Formula & Symmetry & Case & Method & Remark & Result \\
\hline
P5Sb & Cm & at 600 kelvin & r2SCAN+rVV10 & - & lattice thermal conductivity 3.1 W/(m K); lattice contribution to thermal conductivity in the isotopically pure limit 3.2 W/(m K); phonon thermal conductivity κph in grains of size 100 nm 2.6 W/(m K); lattice thermal diffusivity αL 1.8 mm²/s; volumetric heat capacity at constant volume 1.71 MJ/(m³ K); heat-capacity-weighted anharmonic linewidth (% of frequency) 2.6 \\
CoI2O6 & P2_1 & at 300 kelvin & r²SCAN & - & a-axis lattice thermal conductivity 2.6 W/(m K); phonon thermal conductivity along b 1.5 W/(m K); lattice thermal conductivity κl in the c direction 2.4 W/(m K) \\
Cs2F4OTi & Cmcm & - & r²SCAN & - & √⟨u_a²⟩ of O at 298 K 0.161 angstrom; O rms displacement from equilibrium along b, ⟨u_b²⟩^(1/2), at 298 K 0.132 angstrom; √⟨u_c²⟩ of O at 298 K 0.249 angstrom; √⟨u_a²⟩ of F at 298 K 0.188 angstrom; F rms displacement from equilibrium along b, ⟨u_b²⟩^(1/2), at 298 K 0.228 angstrom; √⟨u_c²⟩ of F at 298 K 0.185 angstrom \\
CTi2 & Fd-3m & - & r²SCAN & - & nearest-neighbour bond length d(Ti–C) 2.10 angstrom \\
Ho2SiO4Se & Pbcm & - & r²SCAN & - & static relative permittivity 19 \\
BeCd3Se4 & P-43m & holes & HSE06+SOC & - & largest ratio of power factor to scattering time at 300 K 11 ×10¹⁰ W/(m K² s); largest ratio of power factor to scattering time at 600 K 40 ×10¹⁰ W/(m K² s); largest ratio of power factor to scattering time at 900 K 65 ×10¹⁰ W/(m K² s) \\
double perovskite CoMnNd2O6 & - & at 300 kelvin & r2SCAN+U & - & lattice thermal conductivity 5.8 W/(m K); lattice contribution to thermal conductivity in the isotopically pure limit 5.8 W/(m K); phonon thermal conductivity κph in grains of size 100 nm 3.6 W/(m K); lattice thermal diffusivity αL 2.1 mm²/s; volumetric heat capacity at constant volume 2.83 MJ/(m³ K); heat-capacity-weighted anharmonic linewidth (% of frequency) 2.1 \\
Ca3TeO6 & R-3 & - & r²SCAN & - & frequency of the highest polar LO mode 725 cm⁻¹ \\
F6MoV & R-3 & - & r2SCAN+U & - & magnetic moment 0.6 μ_B/atom \\
Li2IrGa & F-43m & - & HSE06+SOC & - & intrinsic Seebeck coefficient at 300 K -3 μV K⁻¹; intrinsic Seebeck coefficient at 600 K -7 μV K⁻¹; intrinsic Seebeck coefficient at 900 K -10 μV K⁻¹ \\
CuLaSSe2Sr & Cmcm & - & r2SCAN+rVV10 & has imaginary modes & most imaginary phonon frequency -23 cm⁻¹; maximum phonon wavenumber 293 cm⁻¹; highest Γ-point LO phonon wavenumber 293 cm⁻¹ \\
HgZnS2 & Pna21 & at 300 K & r²SCAN & - & median phonon MFP for thermal transport 29 nm; median heat-carrier speed 1.6 km/s; median phonon lifetime (heat-carrying modes) 20 ps \\
InO4Sb & P2_1/c & mobile electrons & r2SCAN+SOC & - & largest ratio of power factor to scattering time at 300 K 2.0 ×10¹⁰ W/(m K² s); largest ratio of power factor to scattering time at 600 K 5.6 ×10¹⁰ W/(m K² s); largest ratio of power factor to scattering time at 900 K 10 ×10¹⁰ W/(m K² s) \\
Mg4RuIrGe2 & P-6m2 & - & PBEsol+SOC & - & plasma energy ħω_p 4.7 eV; RMS Fermi speed 0.50 ×10⁶ m/s; spin-summed Fermi-level DOS 0.59 per eV per atom; λ 0.55; transport electron-phonon coupling constant 0.66; phonon energy at which the cumulative transport electron-phonon coupling reaches half its total 10 meV \\
AlCrO6Rh & P4_2nm & at 300 kelvin & r²SCAN & - & lattice thermal conductivity 20 W/(m K); lattice contribution to thermal conductivity in the isotopically pure limit 20 W/(m K); phonon thermal conductivity κph in grains of size 100 nm 11 W/(m K); lattice thermal diffusivity αL 6.6 mm²/s; volumetric heat capacity at constant volume 3.05 MJ/(m³ K); heat-capacity-weighted anharmonic linewidth (% of frequency) 1.0 \\
HfNi4Sb4Ti2 & I-42m & at 300 kelvin & r²SCAN & - & ω at 50% κph accumulation (100 nm grains) 68 cm⁻¹; ω at 90% κph accumulation (100 nm grains) 146 cm⁻¹ \\